Calculated properties

We ran HSE06 on BiLa$_{3}$O$_{4}$F$_{4}$ (P$\bar{4}$3m) and found that its theoretical bandgap energy is 4.2 eV.